Ni₉Al₂Ge (space group P4/mmm) (biaxially strained by +0.75% in the (100) plane) was studied in SevenNet-l3i5 (machine-learned potential), where its strain energy equals 0.781 meV atom⁻¹ and its mean in-plane normal stress in the tension-positive convention equals 1.453 GPa. Within PBE, ordered In₀.₅Ga₀.₅Sb (space group P3m1) (biaxially strained by -3% in the (0001) plane) is found to have a strain energy of 17.82 meV atom⁻¹ and a mean in-plane normal stress in the tension-positive convention of -2.978 GPa. Within PET-OMat-S (machine-learned potential), RbAgCuBr₄ (space group P4₂/mmc) (biaxially strained by +1% in the (100) plane) is found to have a strain energy of 0.533 meV atom⁻¹ and a mean in-plane normal stress in the tension-positive convention of 0.229 GPa. Within revPBE+D3(BJ), rock-salt LaAs (space group Fm-3m) (+0.5% uniaxial strain along [111]) is found to have a strain energy of 0.183 meV atom⁻¹ and a uniaxial normal stress (compression negative) of 0.397 GPa. GeBiSb₃Te₇ (space group P3m1) ((0001) biaxial strain, ε∥ = +1.5%, ε⊥ = 0) was studied in r2SCAN+rVV10, where its strain energy equals 4.174 meV atom⁻¹ and its mean in-plane normal stress in the tension-positive convention equals 1.383 GPa. Within PET-OMat-S (machine-learned potential), Te₂V₂O₉ (space group Fdd2) (biaxially strained by +1.5% in the (001) plane) is found to have a strain energy of 1.032 meV atom⁻¹ and a mean in-plane normal stress in the tension-positive convention of 0.687 GPa. Within SevenNet-l3i5 (machine-learned potential), monoclinic ZrO₂ (+1.2% [100] uniaxial strain) is found to have a strain energy of 1.038 meV atom⁻¹ and a uniaxial normal stress (compression negative) of 2.309 GPa. Within PBEsol, Pb2Se2VO8Cl (space group P21) (+0.75% shear strain between [010] and [100]) is found to have a strain energy of 0.084 meV atom⁻¹ and a shear stress of 0.229 GPa. Within PBE+D3(BJ), NaInBr4 (space group P3m1) (-0.5% uniaxial strain along [11-20]) is found to have a strain energy of 0.042 meV atom⁻¹ and a uniaxial normal stress (compression negative) of -0.096 GPa. ordered ZnSe₀.₄Te₀.₆ (space group I-4m2) (-1.5% [001] uniaxial strain) was studied in PBE, where its strain energy equals 0.841 meV atom⁻¹ and its uniaxial normal stress (compression negative) equals -0.619 GPa. A nanosheet of BiSbSTe₂ (isotropic in-plane strain of -0.5%) was studied in revPBE, where its strain energy equals 0.423 meV atom⁻¹ and its mean in-plane 2D stress (positive = tensile) equals -0.427 N/m. YScInN₃ (space group P3m1) (applied [11-20]–[1-100] shear of +1.5%) was studied in PET-OMat-S (machine-learned potential), where its strain energy equals 1.011 meV atom⁻¹ and its shear stress equals 1.636 GPa. Within GFN1-xTB (tight binding), ordered Sn₀.₂Ge₀.₂Si₀.₆ (space group R3m) (biaxially strained by +1% in the (0001) plane) is found to have a strain energy of 1.546 meV atom⁻¹ and a mean in-plane normal stress in the tension-positive convention of 1.155 GPa. C14 HfAl₂ (space group P6₃/mmc) ((0001) biaxial strain, ε∥ = +3%, ε⊥ = 0) was studied in r2SCAN (remark: doubtful), where its strain energy equals 28.86 meV atom⁻¹. CuSnO2 (space group P4mm) (+1.5% biaxial strain in the (001) plane) was studied in LDA, where its strain energy equals 4.974 meV atom⁻¹ and its mean in-plane normal stress in the tension-positive convention equals 3.338 GPa. ordered In₀.₅Ga₀.₅N (space group P3m1) (biaxially strained by +3% in the (11-20) plane) was studied in PET-OMAD-S (machine-learned potential), where its strain energy equals 20.97 meV atom⁻¹ and its mean in-plane normal stress in the tension-positive convention equals 8.222 GPa. Tl₃GeF₇ (space group P4/mbm) (biaxially strained by +1.6% in the (001) plane) was studied in PET-MAD-S 1.6 (machine-learned potential), where its strain energy equals 1.054 meV atom⁻¹ and its mean in-plane normal stress in the tension-positive convention equals 0.611 GPa. Within r2SCAN+D3(BJ)-ATM, Al₃P₂As (space group P3m1) (-3.6% [0001] uniaxial strain) is found to have a strain energy of 14.18 meV atom⁻¹ and a uniaxial normal stress (compression negative) of -5.779 GPa. Within PBEsol, ScInAlN₃ (space group I4mm) (biaxially strained by +1.5% in the (001) plane) is found to have a strain energy of 4.939 meV atom⁻¹ and a mean in-plane normal stress in the tension-positive convention of 4.749 GPa. Within PBE, CuPt-ordered Ga2PAs (space group R3m) (+2% uniaxial strain along [11-20]) is found to have a strain energy of 2.988 meV atom⁻¹ and a uniaxial normal stress (compression negative) of 2.217 GPa. Within SevenNet-l3i5 (machine-learned potential), ordered Ga₁.₅Al₀.₅O₃ (space group Cm) ((001) biaxial strain, ε∥ = -1.5%, ε⊥ = 0) is found to have a strain energy of 5.723 meV atom⁻¹ and a mean in-plane normal stress in the tension-positive convention of -5.932 GPa. Within PET-OMAD-S (machine-learned potential), InAlO3 (space group P63/mmc) (+0.75% biaxial strain in the (0001) plane) is found to have a strain energy of 1.273 meV atom⁻¹ and a mean in-plane normal stress in the tension-positive convention of 2.444 GPa. NiFe (space group Fmmm) (+1% [100] uniaxial strain) was studied in SevenNet-0 (machine-learned potential), where its strain energy equals 0.444 meV atom⁻¹ and its uniaxial normal stress (compression negative) equals 1.214 GPa. TlPbI₃ (space group Cmcm) (applied [001]–[100] shear of +4.5%) was studied in r2SCAN, where its strain energy equals 1.818 meV atom⁻¹ and its shear stress equals 0.304 GPa. Within PET-MAD-S 1.6 (machine-learned potential), auricupride (AuCu₃) (applied [110]–[001] shear of +1.5%) is found to have a strain energy of 0.578 meV atom⁻¹ and a shear stress of 0.985 GPa. ordered YSc₀.₅In₀.₅N₂ (space group I-4m2) (biaxially strained by +3% in the (001) plane) was studied in MACE-MPA-0 (machine-learned potential), where its strain energy equals 21.62 meV atom⁻¹ and its mean in-plane normal stress in the tension-positive convention equals 7.845 GPa. Within MACE-MPA-0+D3(BJ) (machine-learned potential), Y₄AsO₄Cl (space group P2/m) (-0.5% [010] uniaxial strain) is found to have a strain energy of 0.151 meV atom⁻¹ and a uniaxial normal stress (compression negative) of -0.576 GPa. Within rigid-ion Morse (force field), ZrSi₂O₆ (space group C222) (biaxially strained by +3% in the (010) plane) is found to have a strain energy of 11.02 meV atom⁻¹ and a mean in-plane normal stress in the tension-positive convention of 3.321 GPa. Bi₄O₄TeSe (space group Cmmm) (+2% axial strain along [010] at fixed cross-section) was studied in MACE-MPA-0 (machine-learned potential), where its strain energy equals 2.632 meV atom⁻¹ and its uniaxial normal stress (compression negative) equals 2.076 GPa. Within PET-MAD-S 1.6 (machine-learned potential), 10H-ZnS (space group P6₃mc) (-3% [1-100] uniaxial strain) is found to have a strain energy of 5.193 meV atom⁻¹ and a uniaxial normal stress (compression negative) of -2.776 GPa. Within PET-OMAD-S (machine-learned potential), InAlSb2 (space group P3m1) (-1.5% biaxial strain in the (0001) plane, other dimensions held) is found to have a strain energy of 4.910 meV atom⁻¹ and a mean in-plane normal stress in the tension-positive convention of -1.705 GPa. Pt2Co2GeSi3 (space group Pm) (+2.4% biaxial strain in the (001) plane, other dimensions held) was studied in PET-MAD-S 1.6 (machine-learned potential), where its strain energy equals 18.64 meV atom⁻¹ and its mean in-plane normal stress in the tension-positive convention equals 8.610 GPa.